DFT results

[HSE06 on r²SCAN geometries] amorphous InGaZnO4, Ga atom (bonded to 4 O; 3.48 Å from the defect) at an O vacancy (charge 0; the missing O was bonded to 3 In and 1 Ga; nearest metals In at 1.7 Å, In at 2.2 Å, Ga at 2.2 Å, In at 2.3 Å and Ga at 3.5 Å) (remark: such values missed their lab check; a learned potential made the glass; it may ionize in a larger cell): quadrupole coupling C_Q of ⁷¹Ga = 24.4 MHz
[LAK on r²SCAN geometries] amorphous Ga2O3, Ga atom (neighbours O at 1.83, 1.84 and 1.85 Å; H at 1.61 Å; nearest metal Ga at 2.91 Å; 1.61 Å from the defect) at an O vacancy holding one H (charge +1; as H on metal; the missing O was bonded to 3 Ga; nearest metals Ga at 1.7 Å, Ga at 1.9 Å, Ga at 2.1 Å, Ga at 3.3 Å and Ga at 3.4 Å) (remark: such values missed their lab check; a learned potential made the glass): quadrupole coupling C_Q of ⁷¹Ga = 6.7 MHz, field-gradient asymmetry η = 0.48
[r²SCAN with semicore states] In-Ga-Zn oxide (amorphous, 2:1:1 metal atomic ratio), Ga atom (bonded to 5 O at 1.86 to 2.09 Å), defect-free, quenched sample 7 (remark: such values missed their lab check; a learned potential made the glass): quadrupole coupling C_Q of ⁷¹Ga = -18.9 MHz
[HSE06 on r²SCAN geometries] In-Ga-Zn oxide (amorphous, 1:2:1 metal atomic ratio), Ga atom (neighbours O at 1.80, 1.85 and 1.86 Å; H at 1.58 Å; nearest metal Zn at 2.98 Å; 1.58 Å from the defect) at an O vacancy holding one H (charge -1; as H on metal; the missing O was bonded to 3 Ga; nearest metals Ga at 1.4 Å, Zn at 2.0 Å, Ga at 2.3 Å, Zn at 3.0 Å and Ga at 3.2 Å) (remark: such values missed their lab check; a learned potential made the glass; metals trap two of the electrons, and in HSE06 such forms are almost never as stable as charge +1): quadrupole coupling C_Q of ⁷¹Ga = 9.8 MHz, field-gradient asymmetry η = 0.72
[LAK on r²SCAN geometries] amorphous In-Ga-Zn oxide (In:Ga:Zn = 3:1:2), Ga atom (bonded to 4 O; 2.97 Å from the defect) at interstitial H (charge +1; as a hydroxyl; nearest metals Zn at 2.5 Å, In at 2.7 Å, Ga at 2.8 Å, Ga at 3.0 Å and In at 3.1 Å) (remark: such values missed their lab check; a learned potential made the glass; the structure isn't a minimum in HSE06): quadrupole coupling C_Q of ⁷¹Ga = 13.4 MHz
[LAK on r²SCAN geometries] amorphous In-Ga mixed oxide with a molar In-to-Ga ratio of 3:1, Ga atom (bonded to 4 O; 3.14 Å from the defect) at interstitial H (charge -1; as H on metal; nearest metals In at 1.8 Å, In at 1.9 Å, Ga at 3.1 Å, In at 3.2 Å and In at 3.4 Å) (remark: such values missed their lab check; a learned potential made the glass; usually not the lowest form at this charge; includes a lasting rearrangement of the glass): quadrupole coupling C_Q of ⁷¹Ga = -10.9 MHz
[LAK on r²SCAN geometries] In-Ga-Zn oxide (amorphous, 1:3:6 metal atomic ratio), Ga atom (bonded to 4 O at 1.79 to 1.87 Å), defect-free, quenched sample 2 (remark: such values missed their lab check; a learned potential made the glass): quadrupole coupling C_Q of ⁷¹Ga = -17.4 MHz
[LAK on r²SCAN geometries] amorphous Ga-Zn mixed oxide with a molar Ga-to-Zn ratio of 1:1, Ga atom (bonded to 5 O; to 4 O without the defect; 2.39 Å from the defect) at an O vacancy holding two H (charge +2; as one H on metal and a hydroxyl; the missing O was bonded to 2 Ga and 2 Zn; nearest metals Ga at 1.8 Å, Zn at 2.6 Å, Zn at 2.9 Å, Ga at 3.0 Å and Zn at 3.1 Å) (remark: such values missed their lab check; a learned potential made the glass): quadrupole coupling C_Q of ⁷¹Ga = 19.3 MHz